Simulation summary

| Crystal | Space group | Case | Functional | Result | experimental value |
|---|---|---|---|---|---|
| ordered In0.4Al0.6P0.6Sb0.4 | R3m, rhombohedral | Cd_In defect (next to 1 P and 3 Sb), 1 out of 8 | SevenNet-l3i5 (machine-learned potential) | ΔE_sub -0.2 eV | - |
| Mo6NbV | Amm2, orthorhombic | - | HSE12s | mean density of states in a window of roughly ±0.4 eV centred on E_F 0.409 states/eV per atom | - |
| ordered Mg0.2Cd0.8S | Cm, monoclinic | Cl_S defect (site 2 of 5), 1 out of 15 | r2SCAN | lattice constant a 7.212 angstrom; b-axis length 4.165 angstrom; cell parameter along the c axis 17.12 angstrom; mean dopant-site bond length (CN = 4) 2.756 angstrom; relative change in volume per atom 2.390 % | - |
| At3Cd | C2, monoclinic | V_At[0] defect (site 3 of 4), 32-atom cell, Cd-rich growth conditions | r2SCAN | defect formation enthalpy ΔH_f 1.5 eV | - |
| CuPdSc2(110) | P4/mmm, tetragonal | 9.2 Å thick film | r2SCAN | electron work function 3.5 eV | - |
| AgAu2In2Sn | P-4m2, tetragonal | Ge_Sn defect, 1 out of 4 | vdW-DF2 | mean density of states in a window of roughly ±0.4 eV centred on E_F 0.354 states/eV per atom | - |
| hcp calcium | - | - | PBEsol | theoretical electronic band gap 0.0 eV | Ca (phase not stated): band gap 0 eV (metallic, no gap) |
| PbTiO3 | P21/m | neutral Pb vacancy, 30-atom cell, from the pure elements | MACE-MPA-0 (machine-learned potential) | defect formation enthalpy ΔH_f 2.9 eV | - |